an extra Cu atom in amorphous ZrO2, charge +1, mean over cells / r²SCAN (remark: a learned potential made the glass) / Bader charge of Cu at the migration saddle point: 0.74 e / transition-state total magnetic moment for migration: 0 μ_B / Cu nearest-neighbor distance at the top of the migration barrier: 1.86 angstrom / network deformation energy of the glass in the activated state of the diffusion hop: 1.53 eV
an O vacancy near the interface of amorphous HfO2 on amorphous Al2O3, 3.0 Å into the amorphous HfO2 from interface 2, at a site bonded to 2 Hf / HSE06 (remark: one site in one model; this method missed its lab check; includes rebonding) / Franck–Condon (vertical) transition level from charge +1 to 0, above E$_v$ of a-HfO$_2$: 5.44 eV / Franck-Condon shift in the final state of the +1 → 0 charge transition: 1.21 eV / Franck–Condon (vertical) transition level from charge 0 to +1, above E$_v$ of a-HfO$_2$: 2.72 eV / Franck-Condon shift in the final state of the 0 → +1 charge transition: 1.51 eV / mass-weighted displacement ΔQ between charge states +1 and 0: 9.8 amu^½ Å
AlH3(N(CH3)3) adsorbed on Al/Ni-terminated NiAl(110) precovered with 1.8 (Cp) per nm², slab cell with a surface area of 1.64 nm² / RPBE//rev-vdW-DF2 (remark: the same calculation in rev-vdW-DF2 missed its lab check on clean surfaces; the clean surface's cell may differ in width) / change in adsorbate binding energy from the clean surface (positive = weakened, negative = strengthened): 0.26 eV
amorphous 2:1:1 indium-gallium-zinc oxide, metal atom (of those within 4 Å) whose 1s level changes most at an O vacancy (charge +2) / r²SCAN (remark: such values missed their lab check, which had only other elements; a learned potential made the glass; some sites include a lasting rearrangement of the glass) / average absolute ¹¹⁵In quadrupole coupling constant C_Q over 13 sites occupied by In: 302 MHz / lowest absolute value of C_Q(¹¹⁵In) across 13 sites occupied by indium: 165 MHz / largest absolute ¹¹⁵In quadrupole coupling constant C_Q among 13 sites where the atom is In: 467 MHz / spread (1 s.d.) in the absolute value of the nuclear quadrupole coupling constant C_Q of ¹¹⁵In among 13 sites where the atom is indium: 104 MHz / 6-site mean of the magnitude of C_Q = eQV_zz/h for In-115 bound to 4 O: 324 MHz / 5-site mean of the magnitude of C_Q = eQV_zz/h for In-115 bound to 5 O: 298 MHz